Computed values

Crystal & Symmetry & System & Functional & Remark & Result & experiment \\
\hline
intermetallic Sr2Ni5PdSn & No. 8 & - & DFT-r2SCAN & - & average volume per atom 17.5 A^3/atom & - \\
intermetallic Ti5WCo4 & No. 123 & - & PET-OMat-S (machine-learned potential) & - & E_f -0.31 eV per atom & - \\
intermetallic PdAu12Ag3 & No. 123 & neutral native Pd interstitial (Pd_i), 32-atom simulation cell, with respect to the elemental phases & DFT-r2SCAN & - & defect formation enthalpy ΔHf 3.30 eV & - \\
barium calcium tantalum oxide (Ba2CaTaO6) & No. 12 & - & TPSS & doubtful: it includes the strain energy of another functional's geometry & E_f -2.85 eV per atom & - \\
Zr4AsN2S & No. 187 & (11-20) facet, film 5.1 angstroms in thickness & r2SCAN+D3(BJ) & - & γ_surf 1.97 J/m2 & - \\
intermetallic La8Zn & No. 139 & (110) facet, film 15.1 angstroms in thickness & r2SCAN+SOC & doubtful: it includes the strain energy of another functional's geometry & γ_surf 0.69 J/m2 & - \\
magnesium lanthanum iridium oxide (MgLa2IrO6) & No. 14 & - & MACE-MPA-0 (machine-learned potential) & - & average volume per atom 12.8 A^3/atom & - \\
intermetallic Ti3Au4Al & No. 139 & - & PET-OMat-S (machine-learned potential) & - & average volume per atom 17.1 A^3/atom & - \\
tantalum tin selenide (TaSnSe2) & No. 194 & - & DFT (LDA) & doubtful & electronic density of states near the Fermi level (within about 0.4 eV) 0.417 states/eV per atom & - \\
hafnium niobium tungsten nitride (HfNb2WN2) & No. 99 & neutral W antisite on the Hf site (WHf), 24 atoms per supercell & DFT-r2SCAN & - & electronic density of states near the Fermi level (within about 0.4 eV) 0.508 states/eV per atom & - \\
CsVSSe2 & P-1 & (010) surface, 6.6 Å film & DFT-r2SCAN & - & magnetic moment per atom 0.00 μ_B/atom & - \\
BaIrGeO6 & No. 149 & (11-20) facet, film 5.1 angstroms in thickness & DFT-HSE06 & not the ground state & electron affinity χ 4.87 eV & - \\
body-centered cubic Mo & - & - & DFT (LDA) & - & electronic density of states near the Fermi level (within about 0.4 eV) 0.701 states/eV per atom & - \\
Ta2MnFe & Fm-3m & - & DFT-r2SCAN & - & magnetic moment per atom 0.26 μ_B/atom & - \\
HfZrCoAs & - & (100) film, about 10 Å thick (on the ordered crystal's own axes), with Sb for the outermost As & DFT-HSE06 & - & computed band gap 0.00 eV & - \\
Ba2Mg3Si4 & P-1 & As substituting for Si (site 2 of 4), 1 in 16 & r2SCAN+SOC & - & electronic density of states near the Fermi level (within about 0.4 eV) 0.235 states/eV per atom & - \\
LaTaN2O & Pmc21 & Lu substituting for La (8-fold site), 1 in 8 & optB88-vdW & doubtful: it includes the strain energy of another functional's geometry & ΔE_sub 0.36 eV & - \\
MgCd6SeTe6 & R3m & - & PET-OMat-S (machine-learned potential) & - & E_f -0.55 eV per atom & - \\
SrPtNiGa2 & P4/nmm & neutral Ga vacancy (4-fold site), 30-atom cell & DFT-HSE06 & - & electronic density of states near the Fermi level (within about 0.4 eV) 0.392 states/eV per atom & - \\
intermetallic NbRuIr2 & No. 123 & Ag on the Ir site (AgIr), site fraction 1/16 & DFT (LDA) & - & electronic density of states near the Fermi level (within about 0.4 eV) 0.700 states/eV per atom & - \\
cobalt silicide (Co3Si) & - & slab model of the (100) surface, thickness ≈ 8 Å, Ni substituted for the outermost Co & DFT-HSE06 & doubtful & work function φ 4.45 eV & - \\
intermetallic Y2RuNi & No. 225 & - & DFT-r2SCAN & - & E_f -0.35 eV per atom & - \\
intermetallic Pd2Au3In & No. 70 & neutral native Au interstitial (Au_i), 36 atoms per supercell & DFT-r2SCAN & - & electronic density of states near the Fermi level (within about 0.4 eV) 0.323 states/eV per atom & - \\
alpha-RuP4 & No. 14 & - & EV93 & - & computed band gap 0.82 eV & band gap 0.38 eV (r, CdP4 type, powder, 300 to 500 K, thermal gap, twice the resistivity activation energy, resistivity vs temperature) \\
Y4SiPSe2 & No. 10 & - & PET-OMat-S (machine-learned potential) & - & average volume per atom 24.1 A^3/atom & - \\
titanium germanide (TiGe) & No. 63 & (001) facet, film 5.5 angstroms in thickness & PBEsol+DMFT & - & highest long-lived on-site d-electron moment in the paramagnetic (PM) phase 0.194 Bohr magnetons; instantaneous d-shell moment (maximum over sites) 1.650 Bohr magnetons; ratio of the quasiparticle effective mass to the band mass 1.211 & - \\
intermetallic CrAu8 & No. 139 & Pd on the Au site (PdAu) (next to 10 Au and 2 Cr), site fraction 1/24 & PET-OMat-S (machine-learned potential) & - & ΔE_sub -0.34 eV & - \\
yttrium copper silicide (YCuSi) & No. 194 & - & MACE-MPA-0 (machine-learned potential) & - & E_f -0.68 eV per atom & - \\
Cu3AsS4 & No. 215 & W on the As site (WAs), site fraction 1/4 & PET-MAD-S 1.6 (machine-learned potential) & - & ΔE_sub -1.36 eV & - \\
beryllium thallium chloride (BeTlCl3) & No. 12 & (110) facet, film 13.6 angstroms in thickness & DFT-r2SCAN & - & γ_surf 0.13 J/m2 & - \\
GeP & - & Si substituting for P in a sheet, 1 in 18 & DFT-HSE06 & - & computed largest energy gap near the Fermi level 0.972 eV; computed energy of the lowest unoccupied state relative to the highest occupied state 0.972 eV; total magnetic moment per cell 1 Bohr magnetons; largest single-site spin moment (m_max) 0.225 Bohr magnetons & - \\
GeI2 & No. 186 & atomically thin sheet, 4L & r2SCAN+rVV10 & - & average nearest-neighbor distance 3.001 Å; vertical distance between the top and bottom atoms 24.19 Å; average interlayer spacing 6.897 Å & - \\